First-principles data

| formula | space group | system | method | cleaving energy [J/m^2] |
|---|---|---|---|---|
| rhombohedral cobalt dioxide (CoO2) | R-3m, no. 166 | sheet, 2 ML | r2SCAN+D3(BJ) | 0.37 |